{"formula": "hydroxylated α-cristobalite SiO2(101) (single silanols, 4.9 OH/nm²)", "case": "reaction O-AlCl2* + OH → O-AlCl(OH)* + Cl (ligand's substitution by a radical; following O-H* + AlCl3 → O-AlCl2* + HCl; the grafted Al is bonded to one O and one OH of the surface), 1.63 nm² surface cell", "xc": "transition-state theory on rev-vdW-DF2//r2SCAN+rVV10", "remark": "not checked against measurements; an electron probably moves on adsorption; the products lie above the transition state; the surface has already gained unpaired spins", "base-10 log of the elementary-step rate constant, in s⁻¹, from the adsorbed initial state at 100 °C": 9.0, "base-10 log of the elementary-step rate constant, in s⁻¹, from the adsorbed initial state at 200 °C": 9.7, "base-10 log of the elementary-step rate constant, in s⁻¹, from the adsorbed initial state at 300 °C": 10.2, "base-10 log of the elementary-step rate constant, in s⁻¹, from the adsorbed initial state at 400 °C": 10.5}
{"formula": "Si(001)-(2×1)-H surface with the in-plane lattice strained +1.5% from its unstrained value", "case": "reaction H* + H* → H2(g) (recombinative desorption) with one atom from each of two neighbouring top atoms that aren't dimerised (SiH-H and SiH-H), surface cell area 2.44 nm²", "xc": "transition-state theory on r2SCAN+rVV10", "remark": "this method missed its lab check on barriers; a lower path may exist", "log10 of the rate constant in s⁻¹ at 400 °C": -4.5, "log10 of the rate constant in s⁻¹ at 600 °C": 0.1, "log10 of the rate constant in s⁻¹ at 800 °C": 3.0, "log10 of the rate constant in s⁻¹ at 1000 °C": 5.0}
{"formula": "Si0.5Ge0.5(100)-(2×1):H surface (one H per dimer atom)", "case": "reaction Si-H* + GaMe3 → Si-GaMe2* + CH4 (ligand exchange on a hydrogen-ended surface), surface cell area 1.22 nm²", "xc": "transition-state theory on rev-vdW-DF2//r2SCAN+rVV10", "remark": "not checked against measurements; one random arrangement of the alloy", "log10[k(300 °C)/s⁻¹], starting from the adsorbed state": 3.4, "log10[k(400 °C)/s⁻¹], starting from the adsorbed state": 4.8}
{"formula": "otherwise H-terminated Si(001)-(2×1)", "case": "reaction Ge2H6(g) → GeH3* + GeH3* (dissociative adsorption; GeH3 goes to the Si atom and GeH3 to the C atom) at the two atoms of one dimer (bare Si and bare C), surface cell area 2.36 nm²", "xc": "transition-state theory on ωB97M-V//r2SCAN+rVV10", "remark": "r2SCAN+rVV10 missed its lab check on barriers", "log10[k(800 °C)/s⁻¹], starting from the adsorbed state": 9.6, "log10[k(1000 °C)/s⁻¹], starting from the adsorbed state": 10.0}